First-principles data

substitutional Ti on Al sites at the (101)[010] symmetric tilt grain boundary of θ-phase CuAl2, solute on the Al site 1.6 Å away from the interface plane, boundary area of 0.92 nm² per solute atom / r2SCAN (remark: not checked against measurements; a lower structure of the clean boundary exists) / segregation energy from substitutional solution in the CuAl2 bulk (negative when the solute is bound): -0.12 eV